formula	space group	method	remark	ΔH_f [eV atom⁻¹]
Cd2ZnTe3	Cmc21	DFT-r2SCAN	-	-0.6
ZrPdGa	P6̄m2, #187	RPA@r2SCAN	-	-0.8
ordered Mg₀.₂₅Cd₀.₂₅Zn₀.₅Se	I4̄2m, #121	r2SCAN+D3(BJ)-ATM	-	-1.0
Ag₃In₂Ge	P6/mmm, #191	MACE-MPA-0 (machine-learned potential)	-	0.1
Sr₂CaSb₂	Cmc2₁, #36	r2SCAN+rVV10	doubtful: it includes the strain energy of another functional's geometry	-1.2
Ti₃Al₂	R3̄m, #166	WC	-	-0.3
ordered ZnSe₀.₅Te₀.₅	P3m1, #156	DFT-PBEsol	-	-0.5
OsGaAl	I4mm	DFT-r2SCAN	-	-0.4